Calculated properties

Si–N bond-breaking reaction between H2F3⁻ and a cluster mimicking silicon nitride (Si(NHSiH3)(NH2)2-NHSiH3) under aqueous conditions, 3 added explicit waters, c(etchant) = 1 mol/L, along the associative path by ωB97M-V/SMD//B3LYP-D4 (remark: this method missed its lab check) => ΔG(INT3, adduct) vs. separated reactants at 25 °C -71.7 kJ/mol, free energy of the adduct INT4 relative to the isolated reactants at 25 °C -37.1 kJ/mol, Gibbs free energy of TS5 (H transfer) relative to the separated reactants at 25 °C -31.0 kJ/mol, free energy of intermediate 5 (adduct) at 25 °C with respect to the separated reactants -41.4 kJ/mol, ΔG‡ of the Si-N bond-breaking transition state TS6 with respect to the separated reactants at 25 °C -35.0 kJ/mol, Gibbs free energy of the product complex relative to the separated reactants at 25 °C -81.9 kJ/mol
Si–N bond cleavage in Si(OH)3-N(CH3)SiH3 (a cluster model of SiCN) by F⁻ in aqueous solution, 3 added explicit waters, c(etchant) = 1 mol/L, along the associative path by ωB97M-V/C-PCM//B3LYP-D4 (remark: this method missed its lab check) => ΔG(INT3, adduct) vs. separated reactants at 25 °C 34.8 kJ/mol, Gibbs free energy of the fourth transition state (Si-N bond cleavage) relative to the separated reactants at 25 °C 37.0 kJ/mol, Gibbs free energy of the product complex relative to the separated reactants at 25 °C -11.4 kJ/mol
Si–N bond rupture upon HF attack on the silicon nitride model compound SiF3-N(SiH3)2 in aqueous media, 1 extra explicit H2O, 1 M etchant, associative mechanism by LC-ωPBE-D3(BJ)/SMD//B3LYP-D4 (remark: this method missed its lab check) => ΔG(INT3, adduct) vs. separated reactants at 25 °C -13.8 kJ/mol, Gibbs free energy of the product complex relative to the separated reactants at 25 °C -30.6 kJ/mol
the aqueous cleavage of the Al-O bond of Al(OH)2(H2O)-OSi(OH)3 (a cluster model of a silicate of Al) by H2O2 (keeping its O-O bond), 3 further explicit waters, etchant at 1 mol/L, a path on which the metal first binds the new group by DLPNO-CCSD(T)/CBS//B3LYP-D4 plus ωB97M-V/SMD solvation (remark: this method missed its lab check; includes the metal's uptake of water; the metal may hold too few waters; forms with a further bridge, which can be much lower, were left out) => free-energy change from the separated reactants to the third intermediate at 25 °C (scissile bond intact, incoming non-water group coordinated to the metal) 35.9 kJ/mol, Gibbs free energy of the fourth transition state (Al-O bond cleavage) relative to the separated reactants at 25 °C 48.8 kJ/mol
the aqueous cleavage of the Ta-O bond of TaO(OH)2-OTaO(OH)2 (a cluster model of Ta2O5) by HF2⁻, 3 further explicit waters, etchant at 1 mol/L, a path on which the metal first binds the new group by PBE0-D3(BJ)/SMD//B3LYP-D4 (remark: this method missed its lab check; includes the metal's uptake of water; the metal may hold too few waters; forms with a further bridge, which can be much lower, were left out) => free-energy change from the separated reactants to the third intermediate at 25 °C (scissile bond intact, incoming non-water group coordinated to the metal) -127.2 kJ/mol, ΔG(TS4) vs. separated reactants (2 H transfers, 25 °C) -74.2 kJ/mol, fourth-intermediate Gibbs energy measured from the separated reactants, with the bond whole and a new group other than water on the metal, 25 °C -100.6 kJ/mol, ΔG of TS5 (Ta–O cleavage) vs. separated reactants at 25 °C -67.1 kJ/mol, Gibbs free energy of the product complex relative to the separated reactants at 25 °C -98.5 kJ/mol
the aqueous oxidation of the Si-H bond of SiH(NH2)2-H (a cluster model of hydrogen-rich nitride or polysilazane) by HO2⁻, 3 further explicit waters, etchant at 1 mol/L, multistep oxidation by ωB97M-V/SMD//B3LYP-D4 (remark: this method missed its lab check) => ΔG(INT3, adduct) vs. separated reactants at 25 °C -18.1 kJ/mol, Gibbs free energy of the product complex relative to the separated reactants at 25 °C -436.6 kJ/mol
wet-chemical scission of the organosilicate low-k model compound Si(CH3)(OH)2–OSi(OH)3 at its Si–O bond by HF2⁻ plus NH4⁺ in aqueous medium, 3 extra explicit H2O, [preassociated etchant] = 1 M, associative mechanism by r²SCAN-D4/SMD//B3LYP-D4 (remark: this method missed its lab check) => ΔG(INT3, adduct) vs. separated reactants at 25 °C 40.6 kJ/mol, Gibbs free energy of the product complex relative to the separated reactants at 25 °C -1.6 kJ/mol
the aqueous cleavage of the Si-O bond of SiF3-OTi(OH)3 (a cluster model of a silicate of Ti) by HF2⁻, 3 further explicit waters, etchant at 1 mol/L, associative path by ωB97M-V/SMD//B3LYP-D4 (remark: this method missed its lab check; includes the metal's uptake of water; the metal may hold too few waters; forms with a further bridge, which can be much lower, were left out) => ΔG(INT3, adduct) vs. separated reactants at 25 °C -61.7 kJ/mol, Gibbs free energy of the fourth transition state (Si-O bond cleavage) relative to the separated reactants at 25 °C -6.2 kJ/mol, Gibbs free energy of the product complex relative to the separated reactants at 25 °C -47.0 kJ/mol
acetic acid-induced Mo–O scission in MoO2(OH)-OMoO2OH (a cluster mimicking MoO3) in aqueous medium, 3 additional explicit waters, etchant concentration 1 mol/L, via initial coordination of the entering group to the metal by LC-ωPBE-D3(BJ)/SMD//B3LYP-D4 (remark: this method missed its lab check; includes the metal's uptake of water; the metal may hold too few waters; forms with a further bridge, which can be much lower, were left out) => free-energy change from the separated reactants to the third intermediate at 25 °C (scissile bond intact, incoming non-water group coordinated to the metal) 14.6 kJ/mol, Gibbs free energy of the product complex relative to the separated reactants at 25 °C 15.6 kJ/mol
aqueous-phase hydrolysis of the Si-O linkage by H3O⁺ in the Si(OSiH3)F2-OSiH3 cluster representing SiO2, 6 added explicit waters, c(etchant) = 1 mol/L, along the associative path by ωB97M-V/SMD//B3LYP-D4 (remark: this method missed its lab check; probably too high, as the hydronium must stay beside the bond) => ΔG(INT3, adduct) vs. separated reactants at 25 °C 52.3 kJ/mol, Gibbs free energy of the fourth transition state (Si-O bond cleavage) relative to the separated reactants at 25 °C 54.1 kJ/mol, Gibbs free energy of the product complex relative to the separated reactants at 25 °C 42.3 kJ/mol
HF-mediated Si–N bond breaking with H3O⁺ participation in the SiF3-NHSi(NH2)3 cluster model of SiN_x in aqueous media, 3 extra explicit H2O, [preassociated etchant] = 1 M, associative mechanism by ωB97M-V/C-PCM//B3LYP-D4 (remark: this method missed its lab check) => ΔG(INT3, adduct) vs. separated reactants at 25 °C -95.6 kJ/mol, free energy of the adduct INT4 relative to the isolated reactants at 25 °C -79.4 kJ/mol, ΔG of TS5 (Si–N cleavage) vs. separated reactants at 25 °C -73.8 kJ/mol, Gibbs free energy of the product complex relative to the separated reactants at 25 °C -105.1 kJ/mol
Si–Si bond scission by HF2⁻ in water for the silicon model cluster SiF3–SiH2OH, 3 added explicit waters, c(etchant) = 1 mol/L, along the associative path by LC-ωPBE-D3(BJ)/SMD//B3LYP-D4 (remark: this method missed its lab check) => INT3 free energy at 25 °C referenced to infinitely separated reactants (after bond scission, with a new group on the reaction center) 43.7 kJ/mol, free energy of the fourth transition state (forming the Si–O bond) with respect to the isolated reactants at 25 °C 54.5 kJ/mol, Int4 free energy relative to the separate reactants at 25 °C (bond broken, new group on the centre) 28.9 kJ/mol, ΔG‡ of TS5 measured from the separated reactants (3 H transfers, 25 °C) 35.3 kJ/mol, Gibbs free energy of the product complex relative to the separated reactants at 25 °C -158.8 kJ/mol